{"formula": "Σ3 (112)[11̄0] symmetric tilt CSL boundary in CsCl-type RhAl with Rh substituted by W", "case": "area per solute atom of 0.87 nm²", "xc": "r2SCAN", "remark": "not checked against measurements", "minimum segregation energy over all sites, relative to a substitutional site in bulk RhAl (negative if bound) [eV]": -0.52}